Simulation summary

Calculations on WB2PSe3 (P-3m1) with r2SCAN+rVV10 yield a volume of 16.8 Å³/atom.

With the Bethe-Salpeter equation (on r2SCAN's bands), we obtain for cubic Cs2ThCl6 (Fm-3m) a BSE binding energy of the lowest singlet exciton of 2.148 eV, an energy offset ΔE of the lowest optically bright exciton from the lowest singlet state of 366 meV, an offset above S1 of the lowest singlet exciton that is not optically dark of 366 meV, a total oscillator strength f_tot of the first bright exciton of 0.80 per nm³, a polarization-maximized oscillator strength of the lowest bright excitonic transition of 0.8 per nm³ and a singlet–triplet energy gap ΔEST of 186.5 meV.

With GGA-PBE, we obtain for rhombohedral TmB3O6 (R3) (remark: 4f levels left out) a theoretical Eg^dir of 5.35 eV.

Calculations on tetragonal Co2(PO4)F (I4_1/amd) with r2SCAN+U yield a magnetic moment per atom of 0.00 μ_B/atom.